orthorhombic SrO<sub>3</sub> in Aea2, No. 41, +3% shear strain between [100] and [010]
functional: r²SCAN
strain energy per atom: 1.304 meV per atom
shearing stress: 0.978 GPa

orthorhombic In<sub>3</sub>AlP<sub>3</sub>As in Pmm2, No. 25
functional: PBEsol
theoretical VBM–CBM gap: 0.77 eV

rhombohedral BaB<sub>2</sub>GeO<sub>6</sub> in R-3, No. 148, -0.75% uniaxial strain along [0001]
functional: PBEsol
volume: 11.6 A^3/atom

hexagonal YPdAs in P6<sub>3</sub>mc, No. 186
functional: PET-OMAD-S (machine-learned potential)
lowest q = 0 optical phonon frequency ν<sub>opt</sub> (minus sign if imaginary): 71.89 cm-1

rhombohedral HfTeH<sub>2</sub> in R-3m, No. 166
functional: rev-vdW-DF2
volume: 14.9 A^3/atom

orthorhombic Ti<sub>2</sub>VGe<sub>2</sub>Si<sub>4</sub> in C222, No. 21
functional: PBEsol+DMFT
largest long-lived d-shell local moment in the paramagnetic state: 0.133 μ_B
largest instantaneous d-shell moment m<sub>inst</sub>: 1.868 μ_B
effective mass enhancement: 1.139

rhombohedral ZnGeN<sub>2</sub> in R-3m, No. 166
functional: r²SCAN
calculated density: 7.236 g/cc
mean nearest-neighbour distance: 2.078 Å
lattice constant a: 2.957 Å
lattice parameter c: 15.09 Å
mean distance between the germanium site and the 6 closest atoms: 2.031 Å

trigonal WVSe<sub>3</sub>Te in P3m1, No. 156
functional: HSE06+D3(BJ)
volume: 19.9 A^3/atom